Q: What does r²SCAN give for Ga3As2Sb (P3m1)?
A: The bulk modulus B is 65 GPa.

Q: What does MACE-MPA-0 (machine-learned potential) give for Ba2HfNbO6 (P4/mmm)?
A: The bulk modulus B is 155 GPa.

Q: What does MACE-MPA-0 (machine-learned potential) give for LaRh2InPb (I4mm)?
A: The bulk modulus B is 79 GPa.

Q: What does PET-OMat-S (machine-learned potential) give for InAlNSb (P3m1)?
A: The bulk modulus B is 64 GPa.